Calculated properties

With r2SCAN+rVV10, we obtain for Ti(C5Me5)(OMe)3 adsorbed on hydroxylated α-Al2O3(0001), with 15.3 bridging OH per nm² (undissociated, 0.73 molecules/nm²) a distortion energy of the surface on adsorption of 0.05 eV, an adsorbate strain energy (distortion/interaction analysis) of 0.07 eV, an adsorbate-slab interaction energy, excluding deformation energies of -1.23 eV and a non-local dispersion part of the adsorption energy of -0.67 eV.

Calculations on bis(1-dimethylamino-2-propoxo)nickel adsorbed on α-cristobalite SiO2(101) with 4.9 single silanols per nm² (undissociated, 0.61 molecules/nm²) with r2SCAN+rVV10 yield a distortion energy of the surface on adsorption of 0.58 eV, an adsorbate strain energy (distortion/interaction analysis) of 0.12 eV, an adsorbate-slab interaction energy, excluding deformation energies of -2.49 eV and a non-local dispersion part of the adsorption energy of -0.60 eV.

Calculations on InMe3 adsorbed on Si(100)-(2×1), with one Cl on each dimer atom (undissociated, 0.85 molecules/nm²) with r2SCAN+rVV10 (remark: at best metastable, as a reacted form is lower in r2SCAN+rVV10) yield a distortion energy of the surface on adsorption of 0.01 eV, an adsorbate strain energy (distortion/interaction analysis) of 0.00 eV, an adsorbate-slab interaction energy, excluding deformation energies of -0.43 eV and a non-local dispersion part of the adsorption energy of -0.26 eV.

Calculations on AlCl3 adsorbed at the a-HfO2 surface with an F density of 6.7 per nm² (undissociated, 0.84 molecules/nm²) with r2SCAN+rVV10 (remark: one small patch, and a learned potential made the glass; the surface is metastable, as it has a lower form) yield a distortion energy of the surface on adsorption of 0.99 eV, an adsorbate strain energy (distortion/interaction analysis) of 0.50 eV, an adsorbate-slab interaction energy, excluding deformation energies of -3.83 eV, a non-local dispersion part of the adsorption energy of -0.41 eV, a change in zero-point energy upon adsorption of 0.04 eV and a highest harmonic ν̃ of the adsorbate of 667 1/cm.